## PbTiO₃(100) (Pm-3m)/MgO(100) (Fm-3m)
r2SCAN+rVV10 results
work of separation: 0.80 J m⁻²
shortest interatomic distance across the interface: 1.89 Å
interfacial dipole shift: 0.50 eV